Computed values

Crystal, Space group, experimental value, Theory, Result
serrabrancaite (MnPO4·H2O), -, -, DFT (r2SCAN), ρ 3.13 g/cm³; ΔE vs. competing phases -46 meV atom⁻¹; crystal binding energy relative to isolated atoms 4.75 eV/atom
rhombohedral In2AgS3Cl, R-3m, -, r2SCAN+rVV10, ρ 4.85 g/cm³; ΔE vs. competing phases -14 meV atom⁻¹; crystal binding energy relative to isolated atoms 3.51 eV/atom
monoclinic Ti3Sr2O8, C2/m, -, DFT (r2SCAN), ρ 4.29 g/cm³; ΔE vs. competing phases 46 meV atom⁻¹; crystal binding energy relative to isolated atoms 6.48 eV/atom
monoclinic Co2MnScSi2, P21/m, -, DFT (r2SCAN), ρ 5.72 g/cm³; crystal binding energy relative to isolated atoms 4.93 eV/atom; density of states at the Fermi level 0.166 per eV per atom
tetragonal TiRbF5, P4/mmm, -, r2SCAN+U, ρ 3.04 g/cm³; ΔE vs. competing phases 21 meV atom⁻¹
orthorhombic manganese tetrafluoride (MnF4), Cmce, -, r2SCAN+rVV10, ρ 3.91 g/cm³; ΔE vs. competing phases 44 meV atom⁻¹; crystal binding energy relative to isolated atoms 3.96 eV/atom
cubic CrAlK2F6, Fm-3m, -, r2SCAN+U, ρ 3.19 g/cm³; ΔE vs. competing phases 177 meV atom⁻¹
KPt2S3, R-3m, KPt2S3 (phase not stated): density = 6.44 g/cm³ (288 K), DFT-PBE, ρ 6.04 g/cm³; ΔE vs. competing phases -60 meV atom⁻¹; crystal binding energy relative to isolated atoms 4.22 eV/atom